DFT results

DFT (PBE) predicts that CuZnS2 (space group Pmc21) (-2.25% uniaxial strain along [100]) has a longest S–X distance (X = first-shell neighbor) of 2.351 Å and a mean transverse normal strain of 0.767 %.
DFT (PBEsol) gives Cd3ZnS2Se2 (space group #6) ((001)-plane biaxial strain: -1.2%) a longest S–X distance (X = first-shell neighbor) of 2.533 Å and an εzz (z normal to the (001) plane) of 1.031 %.
PBE+D3(BJ) predicts that Ta4S3Se5 (space group #6) ((001)-plane biaxial strain: +0.5%) has a longest S–X distance (X = first-shell neighbor) of 2.484 Å and an εzz (z normal to the (001) plane) of -0.209 %.
r2SCAN+D3(BJ) gives ZnC2S4 (space group #14) (uniaxial strain ε = -1% along [001]) a longest S–X distance (X = first-shell neighbor) of 1.686 Å and a mean transverse normal strain of 0.233 %.